DFT results

| formula | symmetry | case | experiment | method | electron effective mass [electron masses] |
|---|---|---|---|---|---|
| Sc$_{3}$Y$_{2}$Ga$_{2}$N$_{7}$ | R3m | +2.4% (0001) biaxial strain | - | DFT-PBEsol | 0.36 |
| C$_{28}$H$_{30}$O$_{2}$S$_{2}$ | P$\bar{1}$ | - | - | r2SCAN+D3(BJ) | 1.78 |
| BaZrN$_{2}$ | P4/nmm | uniaxial [001] strain of -1.5% | - | DFT-PBEsol | 0.25 |
| BaTeCl6 | C2 | - | - | DFT-PBEsol | 0.56 |
| zircon-type ytterbium orthoarsenate | - | uniaxial [001] strain of -3% | - | DFT-PBEsol | 0.41 |
| thiourea (CH4N2S) phase VI | Pnma | at 4 GPa | - | rVV10 | 1.67 |
| Ga$_{2}$Al$_{2}$NP$_{3}$ | Cm | -1% (100) biaxial strain | - | hybrid DFT (HSE06) | 0.33 |
| C$_{8}$H$_{4}$N$_{2}$S$_{2}$ | P2$_{1}$/c | P = 3 GPa | - | rVV10 | 3.69 |
| Cu2CdGeS3Se | Cm | - | - | DFT (r2SCAN) | 0.11 |
| alpha-elemental boron | - | - | B (β-rhombohedral, R-3m): electron mass = 4.5 m_e | hybrid DFT (HSE06) | 1.18 |
| Pb$_{2}$Zr$_{3}$O$_{8}$ | C2/m | - | - | HLE16 | 1.71 |
| MgHg2Zn3Te6 | P3m1 | - | - | DFT (r2SCAN) | 0.07 |